- SrCdBiF (P4/nmm, tetragonal), -1% uniaxial strain along [110]: PET-OMat-S (machine-learned potential) lowest zone-center optical phonon frequency (negative if imaginary) 42.08 cm^-1